Calculated properties

SnZr3O4F6 in Fm-3m by DFT (PBEsol) => calculated band gap 2.10 eV